Calculated properties

Al2In2N3P (Pm), neutral vacant nitrogen site (site 1 of 3), calculated in a cell of 32 atoms
functional: HSE12s
density of states within about 0.4 eV of the Fermi level: 0.094 states/eV per atom

Rh7Sb6Yb4 (Im-3m), silver incorporated on the rhodium sublattice (6-fold site), substituted fraction x = 1/14
functional: r2SCAN+rVV10
density of states within about 0.4 eV of the Fermi level: 3.768 states/eV per atom

P4Rh7Sc3 (C2/m), neutral vacant scandium site (14-fold site), calculated in a cell of 28 atoms
functional: r2SCAN+D3(BJ)-ATM
density of states within about 0.4 eV of the Fermi level: 0.479 states/eV per atom

NbPt3 (I4/mmm), palladium incorporated on the platinum sublattice (site 1 of 2), dopant: Pd, 16.7%
functional: r2SCAN+SOC
density of states within about 0.4 eV of the Fermi level: 0.492 states/eV per atom

Mg2PdPt (Cmmm)
functional: DFT (PBEsol)
density of states within about 0.4 eV of the Fermi level: 0.237 states/eV per atom

Au2CuSn3 (P312)
functional: vdW-DF
density of states within about 0.4 eV of the Fermi level: 0.377 states/eV per atom

La10Ge3As3 (P31m)
functional: HISS
density of states within about 0.4 eV of the Fermi level: 0.709 states/eV per atom

Ba2NiO6Sb (Fm-3m)
functional: DFT-LDA
density of states within about 0.4 eV of the Fermi level: 0.371 states/eV per atom

Ba2CoPtO6 (Fm-3m), Cd substituting for Co, 1 in 4
functional: r2SCAN+rVV10
remark: not the ground state
density of states within about 0.4 eV of the Fermi level: 0.415 states/eV per atom
spin polarisation near the Fermi level: -83.31 %
net spin moment of the cell: 17 μB
largest spin moment on one atom: 2.940 μB

Ge6Ir7Mn4 (Im-3m), magnesium incorporated on the manganese sublattice, substituted fraction x = 1/8
functional: r2SCAN meta-GGA
remark: not the ground state
density of states within about 0.4 eV of the Fermi level: 0.423 states/eV per atom
spin polarisation near the Fermi level: 27.46 %
net spin moment of the cell: 32.37 μB
largest spin moment on one atom: 4.255 μB

CoS2Ti6 (P31m)
functional: DFT (PBEsol)
density of states within about 0.4 eV of the Fermi level: 0.754 states/eV per atom

AuMn3N (Pm-3m)
functional: DFT (PBEsol)
remark: not the ground state
density of states within about 0.4 eV of the Fermi level: 0.721 states/eV per atom
spin polarisation near the Fermi level: -9.01 %
largest spin moment on one atom: 2.911 μB

GaNTi2 MAX phase, hafnium incorporated on the titanium sublattice, substituted fraction x = 1/16
functional: v2-sregTM
density of states within about 0.4 eV of the Fermi level: 0.429 states/eV per atom

Hf5PtZn4 (P4/mmm), In substituting for Zn (next to 8 Hf, 1 Pt and 5 Zn), 1 in 16
functional: HSE06 hybrid DFT
density of states within about 0.4 eV of the Fermi level: 0.432 states/eV per atom

Ga3Hf3Zn (C2/m)
functional: HSE06 hybrid DFT
density of states within about 0.4 eV of the Fermi level: 0.366 states/eV per atom

Ga3GePd4 (R3)
functional: BEEF-vdW
density of states within about 0.4 eV of the Fermi level: 0.239 states/eV per atom

AlSc2Y (P4/mmm)
functional: r2SCAN meta-GGA
density of states within about 0.4 eV of the Fermi level: 1.191 states/eV per atom

Ge4Nb3Ti3 (C2), antimony incorporated on the germanium sublattice (site 2 of 3), substituted fraction x = 1/12
functional: DFT (PBEsol)
density of states within about 0.4 eV of the Fermi level: 0.470 states/eV per atom

AlAs6GaIn6P2 (I4/mmm)
functional: HSE06 hybrid DFT
density of states within about 0.4 eV of the Fermi level: 0.404 states/eV per atom

P3Pd6Y2 (P31m)
functional: r2SCAN-L
density of states within about 0.4 eV of the Fermi level: 0.446 states/eV per atom

AgCu5 (P4/mmm)
functional: r2SCAN meta-GGA
density of states within about 0.4 eV of the Fermi level: 0.292 states/eV per atom
shear modulus (Hill average): 42.40 GPa
Young's modulus (Hill average): 116.0 GPa
elastic constant C11: 207.4 GPa
elastic constant C12: 97.01 GPa
elastic constant C13: 139.7 GPa

HfTaVSi6 (P2), Nb substituting for Ta, 1 in 4
functional: HSE06 hybrid DFT
density of states within about 0.4 eV of the Fermi level: 0.220 states/eV per atom

Cr3Hf2Si (P63/mmc), germanium incorporated on the silicon sublattice, dopant: Ge, 25%
functional: DFT (PBEsol)
density of states within about 0.4 eV of the Fermi level: 0.904 states/eV per atom

As4TiZr3 (P3m1)
functional: HSE06 hybrid DFT
density of states within about 0.4 eV of the Fermi level: 0.310 states/eV per atom